DFT results

When P$_{S}$ in RhSF in #156 (in the growth that favours it most) is calculated with r²SCAN+rVV10 with HSE06 band edges, the formation energy with Fermi level at valence band top (charge +1) is 3.95 eV, the formation energy with Fermi level at valence band top (charge 0) is 4.32 eV and the formation energy with Fermi level at valence band top (charge -1) is 5.39 eV.
When P$_{Si}$ in Cu$_2$SiSeS$_2$ in #44 (in the growth that favours it most) is calculated with r²SCAN with HSE06 band edges, the formation energy with Fermi level at valence band top (charge +1) is 1.45 eV, the formation energy with Fermi level at valence band top (charge 0) is 1.94 eV, the formation energy with Fermi level at valence band top (charge -1) is 2.82 eV, the formation energy with Fermi level at valence band top (charge -2) is 4.57 eV and the formation energy with Fermi level at valence band top (charge -3) is 5.91 eV.